C interstitial near the nitrided SiO2/4H-SiC interface on the polar faces, 1.2 Å into the amorphous SiO2 from interface 1, the Si face, (0001), of 4H-SiC against nitrided SiO2, bonded to 1 C + 1 H at charge +2, bonded to 1 C + 1 H + 2 Si at charge -2 / TASK (remark: one site in one model; shallow levels aren't counted; the defect moves or rebonds away from this site) / stable charge with the Fermi level at the VBM of 4H-SiC 2 e / stable charge with the Fermi level at the CBM of 4H-SiC -2 e